compound  space group  theory  result
Au$_3$K$_5$Rb$_2$O$_2$  I4/mmm  r2SCAN  hole mass (in the ab plane) 1.6 m_e
C5H8N2O4S  P21/c  r2SCAN+rVV10  hole mass (along b) 3.9 m_e; hole mass (at 15° from a) 18 m_e; hole mass (at 15° from the normal to the ab plane) 28 m_e
CsNaCl2O6  #15  r2SCAN  hole mass (along c) 5.6 m_e
IrI2Cl  C2/m  r2SCAN+rVV10  hole mass (at 4° from the normal to the bc plane) 1.9 m_e; hole mass (along b) 2.4 m_e; hole mass (at 4° from c) 3.6 m_e
Na3ReO4(OH)2  P21/m  r2SCAN  hole mass (along b) 14 m_e; hole mass (at 6° from [10−1]) 18 m_e; hole mass (at 7° from [101]) 28 m_e
AlNaSeS  Cc  r2SCAN  hole mass (along b) 1.5 m_e; hole mass (at 3° from the normal to the bc plane) 1.7 m_e; hole mass (at 3° from c) 2.7 m_e
Sr2LaNbO6  P21/c  r2SCAN  hole mass (at 23° from [101]) 3.6 m_e; hole mass (along b) 6.0 m_e; hole mass (at 12° from [10−1]) 9.6 m_e
CoS$_2$H  P2$_1$/m  r2SCAN+rVV10  hole mass (along b) 1.3 m_e; hole mass (at 5° from [10−1]) 2.0 m_e; hole mass (at 3° from [101]) 4.7 m_e
Mg$_2$AsH  P2$_1$/m  r2SCAN  hole mass (along b) 0.25 m_e; hole mass (along c) 0.85 m_e
C$_5$H$_9$BCl$_3$CuNO$_3$  Cc  r2SCAN+rVV10  hole mass (along b) 1.2 m_e; hole mass (along a) 48 m_e
GaLa$_3$Te$_6$  Cmc2$_1$  r2SCAN+rVV10  hole mass (along a) 0.26 m_e; hole mass (along c) 0.94 m_e; hole mass (along b) 4.3 m_e
TlMgAsO$_4$·6H$_2$O  Pmn2$_1$  r2SCAN+rVV10  hole mass (along c) 5.7 m_e; hole mass (along a) 9.4 m_e; hole mass (along b) 31 m_e